Computed values

At the DFT (PBEsol) level, MgTaNi2 (P4/mmm) shows an elastic constant C13 of 72.29 GPa, an elastic constant C33 of 170.6 GPa, an elastic constant C44 of 51.72 GPa, a Poisson's ratio (Hill average) of 0.299, a longitudinal speed of sound in a polycrystal of 4.524 km/s and a transverse speed of sound in a polycrystal of 2.424 km/s. At the DFT (PBEsol) level, GaAl₃P₃Sb (R3m) shows an elastic constant C13 of 40.96 GPa, an elastic constant C33 of 145.5 GPa, an elastic constant C44 of 36.76 GPa, a Poisson's ratio (Hill average) of 0.269, a Vickers hardness (empirical estimate) of 6.222 GPa and a longitudinal speed of sound in a polycrystal of 6.195 km/s. At the DFT (PBEsol) level, Li2TaBiO6 (R3) shows an elastic constant C13 of 78.43 GPa, an elastic constant C33 of 228.1 GPa, an elastic constant C44 of 94.81 GPa, a median energy of the optical transitions of 5.474 eV, a Poisson's ratio (Hill average) of 0.219 and a longitudinal speed of sound in a polycrystal of 5.505 km/s. According to DFT (PBEsol), Ac₂SH₄ (R3̄m) has an elastic constant C13 of 33.75 GPa, an elastic constant C33 of 119.5 GPa, an elastic constant C44 of 29.27 GPa, a Poisson's ratio (Hill average) of 0.260, a longitudinal speed of sound in a polycrystal of 4.128 km/s and a transverse speed of sound in a polycrystal of 2.352 km/s. At the DFT (PBEsol) level, Na2GeMoN4 (I-4) shows an elastic constant C13 of 61.63 GPa, an elastic constant C33 of 96.51 GPa, an elastic constant C44 of 52.03 GPa, a Poisson's ratio (Hill average) of 0.278, a longitudinal speed of sound in a polycrystal of 5.715 km/s and a transverse speed of sound in a polycrystal of 3.171 km/s. According to DFT (PBEsol), V₂MnPd₉ (P4/mmm) has an elastic constant C13 of 162.8 GPa, an elastic constant C33 of 280.6 GPa, an elastic constant C44 of 121.2 GPa, a largest spin moment on one atom of 4.006 μB, a Poisson's ratio (Hill average) of 0.303 and a longitudinal speed of sound in a polycrystal of 5.473 km/s. According to GFN1-xTB (tight binding), B₂AsN (P4̄m2) has an elastic constant C13 of 133.4 GPa, an elastic constant C33 of 426.0 GPa, an elastic constant C44 of 188.8 GPa, a Poisson's ratio (Hill average) of 0.202, a Vickers hardness (empirical estimate) of 26.58 GPa and a longitudinal speed of sound in a polycrystal of 9.780 km/s. According to DFT (PBEsol), TiPdS₂ (P6̄m2) has an elastic constant C13 of 71.42 GPa, an elastic constant C33 of 427.4 GPa, an elastic constant C44 of 15.73 GPa, a Poisson's ratio (Hill average) of 0.343, a longitudinal speed of sound in a polycrystal of 5.340 km/s and a transverse speed of sound in a polycrystal of 2.609 km/s. At the DFT (PBEsol) level, Co2TaAl (P4/mmm) shows an elastic constant C13 of 163.5 GPa, an elastic constant C33 of 326.9 GPa, an elastic constant C44 of 123.9 GPa, a Poisson's ratio (Hill average) of 0.303, a longitudinal speed of sound in a polycrystal of 5.677 km/s and a transverse speed of sound in a polycrystal of 3.019 km/s. At the r2SCAN meta-GGA level, LaFe₂Ge (P6₃/mmc) shows an elastic constant C13 of 38.32 GPa, an elastic constant C33 of 106.5 GPa, an elastic constant C44 of 19.74 GPa, a largest spin moment on one atom of 2.568 μB, a Poisson's ratio (Hill average) of 0.303 and a longitudinal speed of sound in a polycrystal of 4.367 km/s. At the r2SCAN meta-GGA level, CoNi₂In₃ (P3̄m1) shows an elastic constant C13 of 74.18 GPa, an elastic constant C33 of 232.3 GPa, an elastic constant C44 of 41.59 GPa, a largest spin moment on one atom of 1.537 μB, a Poisson's ratio (Hill average) of 0.325 and a longitudinal speed of sound in a polycrystal of 4.520 km/s. At the r2SCAN meta-GGA level, GdPt₃Ge (P4mm) (lattice parameters set to ScPt₃Ge values) shows an elastic constant C13 of 92.14 GPa, an elastic constant C33 of 214.9 GPa, an elastic constant C44 of 51.77 GPa, a largest spin moment on one atom of 7.045 μB, a Poisson's ratio (Hill average) of 0.306 and a longitudinal speed of sound in a polycrystal of 3.989 km/s.